Computed values

Cu$_{2}$Fe$_{2}$Zr$_{3}$P$_{4}$ (space group P$\bar{3}$m1, trigonal), Ta$_\text{Zr}$ defect (next to 6 Cu and 6 P), site fraction 1/9 / PBEsol+DMFT / highest long-lived on-site d-electron moment in the paramagnetic (PM) phase 0.319 μB / max. instantaneous d moment 1.734 μB
FeGe$_{2}$, (100)-cut slab, roughly 9 Å in thickness, outermost Ge sites occupied by Pb / GGA-PBEsol / density of electronic states g(E) within roughly 0.2 eV on either side of the Fermi level 0.722 states/eV per atom / spin polarisation of the electronic states near the Fermi level -27.87 % / maximum spin magnetic moment on a single atom 1.513 μB
ordered Ta$_{0.8}$Nb$_{0.2}$Mo (space group P4/mmm, tetragonal), (110) surface, t$_{film}$ = 4.5 Å / r²SCAN / mean nearest-neighbour distance 2.650 Å / distance between the top and bottom atomic planes of the slab 2.160 Å / smallest interatomic separation 2.642 Å
GaCu$_{3}$Sr$_{4}$ (space group Pmm2, orthorhombic), neutral V$_\text{Sr}$ defect (next to 7 Cu and 6 Sr), cell size N$_{atoms}$ = 32 / HSE / density of electronic states g(E) within roughly 0.4 eV on either side of the Fermi level 0.556 states/eV per atom